Cs3S8Sc3Zr [R-3m, No. 166] was studied in r²SCAN+rVV10, where its formation energy equals -2.0 eV/atom. Al5Ba2GaSr3 [P-6m2, No. 187] was studied in r2SCAN meta-GGA, where its formation energy equals -0.3 eV/atom. Within r2SCAN meta-GGA, SrInPuO6 [P-31c] is found to have a formation energy of -2.4 eV/atom. Co2AlSi [P4/mmm] was studied in r2SCAN meta-GGA, where its formation energy equals -0.5 eV/atom. Within r2SCAN meta-GGA, Er2Co3Ga9 [Cmcm] is found to have a formation energy of -0.5 eV/atom. AlCa6Sb2 [P-62m, No. 189] was studied in r²SCAN+rVV10, where its formation energy equals -0.8 eV/atom. Within r2SCAN meta-GGA, KO8RuV2 [C2/m, No. 12] is found to have a formation energy of -2.1 eV/atom. Within r²SCAN+U, BaF6V [C2/m, No. 12] is found to have a formation energy of -3.6 eV/atom. Ca2LiScSe4 [P2/m, No. 10] was studied in r2SCAN meta-GGA, where its formation energy equals -2.0 eV/atom. Within r²SCAN+rVV10, LiNaO2Rb2 [Ibam, No. 72] is found to have a formation energy of -1.4 eV/atom. Within r2SCAN meta-GGA, NiIr5 [Amm2] is found to have a formation energy of 0.1 eV/atom. ClLaO7Pb6 [C2/m, No. 12] was studied in r²SCAN+rVV10, where its formation energy equals -1.7 eV/atom.